Calculated properties

r2SCAN run on orthorhombic C3 Ge5 Pb4 Si4 in Imm2 finished: near-Fermi-level density of states (DOS, window half-width ≈ 0.4 eV) = 0.282 states/eV per atom
r2SCAN run on hexagonal Fe6 Ge6 Mn1 in P6/mmm, Ga incorporated on the Ge sublattice (Ga(Ge)) (site 1 of 3), 16.7% Ga finished: near-Fermi-level density of states (DOS, window half-width ≈ 0.4 eV) = 0.406 states/eV per atom, near-E_F spin polarization = -26.99 %, net μ_spin per cell = 16.81 Bohr magnetons, maximum local spin moment = 4.012 Bohr magnetons
PBEsol run on trigonal C3 Hf1 N3 Nb5 in P3m1, neutral antisite C on the N sublattice (C(N)) (site 2 of 3), 48-atom cell finished: near-Fermi-level density of states (DOS, window half-width ≈ 0.4 eV) = 0.338 states/eV per atom
r2SCAN run on hexagonal Co1 Ge1 Pd1 in P-62m, Mn incorporated on the Co sublattice (Mn(Co)), 1 in 9 (remark: not the ground state; doubtful: the cells may differ in a second way, such as a distortion that only some of them made, so their differences needn't come from the stated change) finished: near-Fermi-level density of states (DOS, window half-width ≈ 0.4 eV) = 0.448 states/eV per atom, near-E_F spin polarization = -50.46 %, net μ_spin per cell = 14.27 Bohr magnetons
r²SCAN+SOC run on tetragonal Ca2 Ga1 In1 N2 in P4mm, neutral antisite Ga on the N sublattice (Ga(N)) (next to 1 Ga), 24-atom cell finished: near-Fermi-level density of states (DOS, window half-width ≈ 0.4 eV) = 0.208 states/eV per atom
PBEsol run on monoclinic Pd8 Sr3 Y1 in Cm finished: near-Fermi-level density of states (DOS, window half-width ≈ 0.4 eV) = 0.527 states/eV per atom
r2SCAN run on hexagonal Cu2 Sn1 Zr1 in P63/mmc finished: near-Fermi-level density of states (DOS, window half-width ≈ 0.4 eV) = 0.260 states/eV per atom
TPSS run on tetragonal C7 Hf2 Nb1 Ta4 in I4mm finished: near-Fermi-level density of states (DOS, window half-width ≈ 0.4 eV) = 0.291 states/eV per atom
SOGGA run on SnAsTe3 in P-1 finished: near-Fermi-level density of states (DOS, window half-width ≈ 0.4 eV) = 0.379 states/eV per atom
rVV10 run on tetragonal Al5 Co4 Ti1 in P4/mmm finished: near-Fermi-level density of states (DOS, window half-width ≈ 0.4 eV) = 0.541 states/eV per atom
LDA run on Al2Mo5 in R-3m finished: near-Fermi-level density of states (DOS, window half-width ≈ 0.4 eV) = 0.830 states/eV per atom
HSEsol run on Zn12In in C2/m, neutral Zn vacancy (site 3 of 3), 26-atom cell finished: near-Fermi-level density of states (DOS, window half-width ≈ 0.4 eV) = 0.288 states/eV per atom
r2SCAN run on Fe3C-type Pt3Si finished: near-Fermi-level density of states (DOS, window half-width ≈ 0.4 eV) = 0.297 states/eV per atom
v2-sregTM run on tetragonal Ag1 Au1 Pt1 Zn1 in P4mm finished: near-Fermi-level density of states (DOS, window half-width ≈ 0.4 eV) = 0.282 states/eV per atom
PBEsol run on Pd3Cd in Pm-3m finished: near-Fermi-level density of states (DOS, window half-width ≈ 0.4 eV) = 0.873 states/eV per atom
HSE06 run on triclinic Ag2 Au10 Ca1 in P-1, neutral antisite Au on the Ag sublattice (Au(Ag)), 26-atom cell finished: near-Fermi-level density of states (DOS, window half-width ≈ 0.4 eV) = 0.206 states/eV per atom
r2SCAN run on trigonal Mg2 Pd3 Sb1 in P-3m1 finished: near-Fermi-level density of states (DOS, window half-width ≈ 0.4 eV) = 0.347 states/eV per atom
TM run on rhombohedral O1 Sc3 in R-3c, Lu incorporated on the Sc sublattice (Lu(Sc)), 1 in 24 finished: near-Fermi-level density of states (DOS, window half-width ≈ 0.4 eV) = 1.088 states/eV per atom
PBEsol run on rhombohedral C5 Ta2 Ti3 in R-3m, neutral vacant Ti site (Va(Ti)) (site 2 of 2), 40-atom cell finished: near-Fermi-level density of states (DOS, window half-width ≈ 0.4 eV) = 0.275 states/eV per atom
r²SCAN+SOC run on monoclinic Sn1 Te4 Y4 in C2/m, Cd incorporated on the Y sublattice (Cd(Y)) (next to 1 Sn and 5 Te), 12.5% Cd finished: near-Fermi-level density of states (DOS, window half-width ≈ 0.4 eV) = 0.214 states/eV per atom
r2SCAN run on monoclinic Ge2 Ni1 Zr2 in C2/m, Cu incorporated on the Ni sublattice (Cu(Ni)), 1 in 6 finished: near-Fermi-level density of states (DOS, window half-width ≈ 0.4 eV) = 0.486 states/eV per atom
PBEsol run on enargite-type Cu3SbS4 finished: near-Fermi-level density of states (DOS, window half-width ≈ 0.4 eV) = 0.321 states/eV per atom
TM run on rhombohedral C3 N4 Ti7 in R-3m finished: near-Fermi-level density of states (DOS, window half-width ≈ 0.4 eV) = 0.326 states/eV per atom
optB88-vdW run on orthorhombic Mo1 S8 V1 W2 in Imm2, neutral vacant S site (Va(S)) (site 4 of 4), 24-atom cell finished: near-Fermi-level density of states (DOS, window half-width ≈ 0.4 eV) = 0.286 states/eV per atom, near-E_F spin polarization = -2.54 %, net μ_spin per cell = 0.629 Bohr magnetons, maximum local spin moment = 0.371 Bohr magnetons